| compound | space group | system | method | remark | result |
|---|---|---|---|---|---|
| CaO5PbZr | P-1, triclinic | -1.2% uniaxial strain along [100] | DFT-HSE06 | - | computed lowest direct band-gap energy E_dir 3.164 eV |
| Ga2GeTe | I-42d, tetragonal | +3% biaxial strain in the (001) plane, other dimensions held | PET-OMat-S (machine-learned potential) | without LO-TO splitting | maximum zone-center phonon frequency (no LO-TO splitting) 251 cm-1 |
| ScPtNiZn | F222 | - | optPBE-vdW | - | cell volume per atom 15.2 Å³ per atom |
| Al2S4Sr | I422, tetragonal | +0.8% biaxial strain in the (110) plane | DFT-r2SCAN | - | static k value 9.0 |